Simulation summary

Crystal & Symmetry & Functional & Result \\
\hline
LiMgHgF$_{6}$ & No. 15 & r²SCAN & largest sphere-integrated spin magnetisation 0.33 μ_B; altermagnetic stabilisation energy, min E$_{other}$ − min E$_{AM}$ -6.6 meV per magnetic atom \\
Y6PSe5 & C2/m & r²SCAN & unscreened free-carrier plasma energy ħω_p 3.51 eV; minimum unscreened plasma energy over polarizations 3.00 eV; lowest-energy plasmon 16.84 eV; plasmonic figure of merit −ε′/ε″ at 633 nm 1.2; solar energy absorption of an opaque layer 43 %; VLT (10 nm film) 76 % \\
Ba$_{2}$Al$_{3}$Si & No. 25 & r²SCAN & imaginary part of the dielectric constant due to interband transitions at 3 eV 14; imaginary part of the dielectric constant due to interband transitions at 5 eV 7.6 \\
LaPtGaAl$_{2}$ & No. 107 & r²SCAN & ε′(633 nm) -5.1; ε″(633 nm) 21 \\
NiPdAs & Pnma & r²SCAN & unscreened free-carrier plasma energy ħω_p 4.37 eV; minimum unscreened plasma energy over polarizations 4.14 eV; lowest-energy plasmon 17.91 eV; plasmonic figure of merit −ε′/ε″ at 633 nm 0.24; solar energy absorption of an opaque layer 38 %; VLT (10 nm film) 23 % \\
CaFe$_{2}$I$_{8}$ & No. 12 & r2SCAN+U+rVV10 & mean Bader effective charge Q$_{B}$ of Ca 1.52 e; mean Bader effective charge Q$_{B}$ of Fe 1.14 e; mean Bader effective charge Q$_{B}$ of I -0.47 e \\
Ca$_{2}$FeTaO$_{6}$ & No. 11 & r2SCAN+U shifted to the HSE06 gap & n$_{∞}$ 2.11; high-frequency relative permittivity 4.44; refractive index n (λ = 589 nm) 2.18; long-wavelength refractive-index anisotropy 0.008; birefringence Δn at 589 nm 0.018; V$_{d}$ 21 \\
Zr$_{2}$TiNiIr$_{2}$Al$_{3}$ & No. 38 & r²SCAN & mean imaginary dielectric constant ε₂ due to interband transitions at wavelengths of 800 to 2500 nm 38 \\
Ba$_{5}$PtSe$_{4}$ & No. 139 & r2SCAN+rVV10 & volume per atom 35.3 Å3/atom \\
C$_{15}$H$_{8}$F$_{2}$O & No. 31 & HSE06 & computed smallest valence-to-conduction band separation at the same k-point 3.78 eV; computed band gap including spin-orbit coupling 3.61 eV \\
La$_{2}$Pd$_{3}$PtZn$_{4}$ & No. 115 & r²SCAN & mean Bader effective charge Q$_{B}$ of La 1.63 e; mean Bader effective charge Q$_{B}$ of Pd -0.90 e; mean Bader effective charge Q$_{B}$ of Pt -1.08 e; mean Bader effective charge Q$_{B}$ of Zn 0.13 e \\
CuIr$_{2}$O$_{6}$ & No. 150 & r2SCAN+U & computed energy gap 0.00 eV \\
Ni$_{20}$Sn$_{3}$B$_{6}$ & No. 225 & r²SCAN & imaginary part of the dielectric constant due to interband transitions at 0.5 eV 69; imaginary part of the dielectric constant due to interband transitions at 0.75 eV 64; imaginary part of the dielectric constant due to interband transitions at 1 eV 37; imaginary part of the dielectric constant due to interband transitions at 1.25 eV 24; imaginary part of the dielectric constant due to interband transitions at 1.5 eV 21; imaginary part of the dielectric constant due to interband transitions at 2 eV 15 \\
Ca$_{2}$LaPd$_{2}$ & No. 11 & r²SCAN & Fermi-level DOS projected onto Ca 3d orbitals (per eV per Ca atom) 0.33; Fermi-level DOS projected onto La 5d orbitals (per eV per La atom) 1.08; Fermi-level DOS projected onto La 4f orbitals (per eV per La atom) 0.061; Fermi-level DOS projected onto Pd 4d orbitals (per eV per Pd atom) 0.094 \\
C$_{8}$H$_{6}$F$_{3}$IO$_{6}$S & No. 2 & r2SCAN+rVV10 & mean Bader effective charge Q$_{B}$ of C 0.40 e; mean Bader effective charge Q$_{B}$ of H 0.29 e; mean Bader effective charge Q$_{B}$ of O -1.29 e; mean Bader effective charge Q$_{B}$ of S 3.49 e; mean Bader effective charge Q$_{B}$ of I 1.29 e; mean Bader effective charge Q$_{B}$ of F -0.67 e \\
Y2HfCo & Pnma & r²SCAN & product of resistivity and electron mean free path along the least favourable axis 30.9 ×10⁻¹⁶ Ω m² \\
RbAlTi$_{2}$O$_{6}$ & No. 15 & r²SCAN & average Bader volume of Rb 25.2 Å3; average Bader volume of Al 3.6 Å3; average Bader volume of Ti 7.9 Å3; average Bader volume of O 17.6 Å3 \\
C$_{26}$H$_{36}$Cd$_{2}$N$_{2}$Se$_{6}$ & No. 2 & r2SCAN+rVV10 & electron band mass 3.50 m_e \\
lithium strontium phosphate (LiSrPO$_{4}$) & No. 169 & r²SCAN & B$_{0}$ 75 GPa \\
EuNiGe$_{2}$ & No. 63 & r²SCAN & largest sphere-integrated spin magnetisation 6.72 μ_B \\
FeIr$_{3}$ & No. 194 & r²SCAN & electronic DOS at the Fermi energy 0.78 per eV per atom \\
C$_{11}$H$_{21}$NO$_{7}$ & No. 4 & r2SCAN+rVV10 & E(VB) − E(VB−1) 0.00 eV \\
MgPdCuAg & No. 216 & r²SCAN & unscreened free-carrier plasma energy ħω_p 8.11 eV; plasmonic figure of merit −ε′/ε″ at 633 nm 1.5; solar energy absorption of an opaque layer 21 %; VLT (10 nm film) 46 %; mean imaginary dielectric constant ε₂ due to interband transitions at wavelengths of 800 to 2500 nm 5.0 \\
tetragonal DyPd2Si2 & I4/mmm & r²SCAN & 5d-projected electron count per Dy site in the occupied bands 2.1; occupied Dy 5d band centre relative to E$_{F}$ -2.70 eV; 4d-projected electron count per Pd site in the occupied bands 9.3; occupied Pd 4d band centre relative to E$_{F}$ -3.97 eV; 3p-projected electron count per Si site in the occupied bands 2.9; occupied Si 3p band centre relative to E$_{F}$ -3.70 eV \\